- Na2SnTe4U (space group P2/m): r2SCAN+rVV10 conduction-band effective mass along b 2.4 m₀, electron effective mass along [001] 3.5 m₀